With r²SCAN+U+rVV10, we obtain for Cr₃SBr₇ in P3m1 a net magnetic moment μ of 0.82 Bohr magnetons per atom.

With r²SCAN+rVV10, we obtain for C₁₆H₂₄Br₂O₈ in P1̄ an E_f of -0.40 eV per atom.